Simulation summary

DFT-HSE06 run on O_i in amorphous InGaZnO4 with a low mass density of 5.24 g/cm³, at a site where it rests at charge 0 as a peroxide ion, with O bonded to Ga at 1.93 Å, In at 2.14 Å, and O bonded to In at 2.24 Å, Zn at 2.31 Å, In at 2.31 Å (remark: a learned potential made the glass; not checked against measurements, and a related check on crystals missed; the RPA puts such levels lower in energy; one site in one model) finished: transition level ε(0/2-) measured down from the CBM = 0.76 eV